Computed values

Compound & Space group & System & Functional & Result \\
\hline
intermetallic Y5Sc4Rh4(110) surface & I4/m, tetragonal & 8.3 Å film & HISS & computed electronic band gap 0.00 eV \\
CsKHgTe (cesium potassium mercury telluride) & P4222, tetragonal & - & PBEsol & average volume per atom 38.5 Å³/atom \\